Computed values

MgZn₂Se₃ in I4̄m2, Cuᵢ (q = 0) defect, 30-atom supercell, elemental reference states | MACE-MPA-0 (machine-learned potential) | defect formation energy 1.47 eV
CaLa₃Se₄ in Cmmm, v_Se (q = 0) defect (next to 1 Ca and 5 La), supercell of 32 atoms | r2SCAN+D3(BJ)-ATM+SOC | density of states within about 0.4 eV of the Fermi level 0.525 states/eV per atom
Rh₃In₃Ga in R3̄m | r2SCAN | density of states within about 0.4 eV of the Fermi level 0.484 states/eV per atom
K₃V₅O₁₄ in P31m, P_O defect (site 1 of 4), 1/28 substitution | r2SCAN | lattice constant a 8.660 Å | lattice constant c 5.289 Å | mean distance from the doped site to its nearest neighbour 2.189 Å | change in volume per atom 4.801 %
SnPtGe in F4̄3m | HSE06 | density of states within about 0.4 eV of the Fermi level 0.327 states/eV per atom
Au₃NbTe₄ in P4̄3m | B3LYP | calculated widest gap near the Fermi level 2.050 eV | calculated gap between filled and empty levels 2.050 eV
CdSb₂ in P3̄m1 | r2SCAN+D4 | density of states within about 0.2 eV of the Fermi level 0.407 states/eV per atom
H₄CrO₂Cl₂ in C2/m, S_O defect, 1/6 substitution | r2SCAN (remark: not the ground state) | calculated widest gap near the Fermi level 1.136 eV | calculated gap between filled and empty levels 1.136 eV
HgZn2S3 in P3m1, (11-20) surface, 7.8 Å film | HISS | calculated band gap 3.06 eV
Ga₃NPAs(010) slab in Imm2, 3.7 Å thick | SevenNet-0 (machine-learned potential) | surface energy 0.40 J/m2
Y₃Pt₂AuZn₃(101̄0) slab in P6̄2m, 6.3 Å thick | PBEsol | calculated band gap 0.00 eV
CeCuOS in P4/nmm, Sᵢ (q = 0) defect, supercell of 32 atoms | PBEsol | largest shift of a host atom 0.959 Å
Cr5B2Ge in I4/mcm, neutral B vacancy, 32-atom cell | rev-vdW-DF2 | density of states within about 0.4 eV of the Fermi level 1.051 states/eV per atom
Ge₂SnF₈ in C2/m, sheet, 1 layer thick | HSE06 | ionization energy 7.82 eV
Hf₅Rh₄Cu(110) slab in P4/mmm, 6.9 Å thick | optB88-vdW | density of states within about 0.2 eV of the Fermi level 0.659 states/eV per atom
naquite (FeSi), Li_Si defect, 1/16 substitution | r2SCAN+rVV10 (remark: doubtful: the cells may be in different spin or electronic states, so their differences needn't come from the stated change) | substitution energy 1.22 eV